DFT results

With r2SCAN, we obtain for Pd<sub>12</sub>InBi<sub>3</sub> [P4/mmm] an average imaginary part of the interband relative permittivity (800–2500 nm) of 37.